DFT results

Compound & Space group & Case & Method & Remark & Result \\
\hline
cyclo[CCCHCHCH]* on Si-terminated Mo3Si(110) & - & - & rev-vdW-DF2 & - & q_ads (Bader) -1.54 e; ΔΦ upon adsorption (1 adsorbate per 1.35 nm²) -0.33 eV; maximum harmonic vibrational wavenumber of the adsorbate 3129 cm^-1 \\
monoclinic HfO2 & P21/c & Mg on Hf's site, charge -1, spin 1/2, about C1 symmetry, nucleus: O with 2 Hf at 1.98 to 2.00 Å and 1 Mg at 2.13 Å, 2.77 Å from the atom with the most spin & r2SCAN on HSE06 geometries & this charge is never the stable one; in a test radical the isotropic part was over 25% off the all-electron value & ¹⁷O A_iso -5.85 MHz; oxygen-17 anisotropic hyperfine constant b, defined by A∥ = a + 2b -6.81 MHz \\
cyclo[CH(SiCl3)CHCHCHCH] adsorbed on Ni/Si-terminated NiSi(010) (axes b < a < c) & - & - & optB88-vdW//rev-vdW-DF2 & the same calculation in rev-vdW-DF2 missed its lab check on binding energies & ΔG of adsorption at 200 °C and a pressure of 10 Pa, harmonic adsorbate model -0.75 eV; ΔG of adsorption at 300 °C and a pressure of 10 Pa, harmonic adsorbate model -0.44 eV; ΔG of adsorption at 400 °C and a pressure of 10 Pa, harmonic adsorbate model -0.12 eV \\
SiN:H (amorphous, H content 20 at.%, model Si44N62H26) & - & reaction Si-H + HBr → Si-Br + H2 of one molecule with one Si-H bond, single site chosen for low TS energy, bond length: 1.48 Å, attacked Si coordination: H 1.48 Å, N 1.72 Å, N 1.73 Å, N 1.75 Å, leaving H coordination: 1 Si & r2SCAN+rVV10 & barely checked against measurements; the glass is a bond-switching model; probably about 0.2 eV too low, to judge by coupled cluster on molecules & relative TS energy ΔETS (w.r.t. the gas-phase reactant and guest-free glass) 0.77 eV; ETS − E(lowest state of the molecule beside the bond) 1.49 eV \\
gas-phase dissociative ionization e⁻ + FeCpMe(CO) → FeCp(CO) + CH3⁺ + 2 e⁻ & - & - & PBE0-D3(BJ)//ωB97X-D3(BJ) & not checked against measurements & 0 K thermochemical threshold energy 11.72 eV \\
YMgCu4 & F-43m, #216 & - & PBEsol & not checked against measurements & Sharvin conductance per unit area through the (001) plane 0.547 ×10¹⁵ S/m²; Sharvin conductance per unit area through the (110) plane 0.601 ×10¹⁵ S/m²; Sharvin conductance per unit area through the (111) plane 0.596 ×10¹⁵ S/m²; orientation-averaged ballistic conductance per unit area 0.585 ×10¹⁵ S/m² \\
H/AlN(0001), with the reaction site excluded from the H coverage & - & reaction Ga(CH3)3(g) + NH2* → NH(Ga(CH3)2)* + CH4(g) (exchange with a surface group; the two bonds swap partners) at a surface Al atom, H coverage of 3/4 monolayer, adjacent Al-H group, surface supercell of 1.00 nm² & RPBE//r2SCAN+rVV10 & not checked against measurements; a lower path may exist; the surface rearranged as it relaxed & activation barrier from the adsorbed state 1.39 eV; transition-state energy relative to the separated reactants 1.68 eV; Eb,rev referenced to the adsorbed products 2.26 eV; overall reaction barrier, maximum energy rise from any state to a subsequent state, including product desorption 1.68 eV \\
twin boundary on the (-301) plane of β-Ga2O3 & - & - & r²SCAN & not checked against measurements & work of separation relative to the crystal's relaxed free surfaces 1.40 J m-2; ideal work of cleavage of the bulk crystal on the GB planes 2.47 J m-2 \\
interstitial hydrogen in low-density amorphous InGaZnO4 (5.53 g/cm³) & - & 168-atom cell, configuration 4 & HISS + transition-state theory with r2SCAN prefactors & a learned potential made the glass; the activation energy is too high, to judge by measurements; corrected for the glass's own relaxation & Ea of defect diffusion in charge state +1, 100–400 °C 1.31 eV; log10 of the Arrhenius prefactor of the diffusivity in cm²/s for charge +1 between 100 and 400 °C -1.6 \\
amorphous TiO2 with 4.1 OH per nm² & - & reaction Ti(NMe2)4 → Ti(NMe2)3* + NMe2* (Ti(NMe2)4 = tetrakis(dimethylamido)titanium), 1.46 nm² cell, gas at 10 Pa & transition-state theory on rev-vdW-DF2//r2SCAN+rVV10 & this method missed its lab check on sticking probabilities; a higher saddle may lie on the way; one patch of a glass that a learned potential made; the product can fall back, so it assumes a further step that takes 1 s; with estimated vibrations & common logarithm of the net per-site reaction rate in s⁻¹ at 150 °C, competition from other reactions ignored -2.5; common logarithm of the net per-site reaction rate in s⁻¹ at 250 °C, competition from other reactions ignored -5.9; common logarithm of the net per-site reaction rate in s⁻¹ at 350 °C, competition from other reactions ignored -8.2; common logarithm of the net per-site reaction rate in s⁻¹ at 450 °C, competition from other reactions ignored -9.9 \\
the reaction cyclo[CH(SiI3)CHCHCHCH]* → (Cp)* + SiI3* on Si-terminated C54-TiSi2(111) & - & - & harmonic transition-state theory on optB88-vdW//rev-vdW-DF2 & the same calculation in rev-vdW-DF2 missed its lab check on barriers; the surface itself rearranges; a lower path, on which other bonds change too, may exist & log10 of the reverse reaction rate per site in s⁻¹ at unit coverages and 300 °C -2.1 \\
(benzene)(1,3-cyclohexadiene)ruthenium adsorbed on TiN(111), with a full layer of NH in the places of the next N & - & molecularly adsorbed at 1.08 per nm² & r2SCAN+rVV10 & an idealized termination & E_def,surf 0.03 eV; adsorbate strain energy (distortion/interaction analysis) 0.00 eV; interaction energy of the deformed adsorbate and surface -0.69 eV; nonlocal correlation contribution to the adsorption energy (dispersion) -0.55 eV \\
monoclinic zirconia & P2_1/c, #14 & gallium substitutional on zirconium (GaZr), charge state -1, free-carrier scattering neglected, directionally averaged & PBEsol (partly with r2SCAN force constants) + T-matrix and Boltzmann transport & the same calculation in r2SCAN missed its lab check on dopants that give free carriers; the defect's scattering is probably a little low; the host's anharmonic force constants fit less well than usual & defect concentration giving ΔκL/κL,0 = −10% at room temperature 6.7e+19 cm^-3 \\
lone Ni atom on a substrate-free pristine 1H-WS2 single layer & - & - & r2SCAN+rVV10 & not checked against measurements & through-sheet diffusion barrier from where the atom lands 3.83 eV \\
calcium diantimonide (CaSb2) & P2_1/m, #11 & crystal structure from r2SCAN, cell edges b, a, c in order of increasing length & r2SCAN + spin-orbit coupling + Boltzmann transport with a constant mean free path & not checked against measurements; without dispersion, so weakly bound layers or chains may lie too far apart & transverse orbital magnetoresistance Δρ/ρ at Bλ = 100 T nm (averaged over three axes) 3.6 %; transverse orbital magnetoresistance Δρ/ρ at Bλ = 1000 T nm (averaged over three axes) 91 %; orbital contribution to the longitudinal magnetoresistance at Bλ = 100 T nm, averaged over x, y and z 1.4 %; orbital contribution to the longitudinal magnetoresistance at Bλ = 1000 T nm, averaged over x, y and z 26 % \\
SiF4 on an otherwise clean Mo(110) surface & - & molecularly adsorbed at 0.89 per nm² & vdW-DF2 & at best metastable, as a reacted form is lower in r2SCAN+rVV10 & length of the shortest adsorbate-to-surface F-Mo bond 2.25 Å \\